DFT results

formula & symmetry & functional & reflectance at 589 nm [%] & refractive index at 589 nm & extinction coefficient at 589 nm & refractive index at 193 nm & extinction coefficient at 193 nm \\
\hline
TaHfSi & Pnma & r2SCAN+rVV10 & 50.67 & 3.454 & 2.858 & 2.008 & 2.004 \\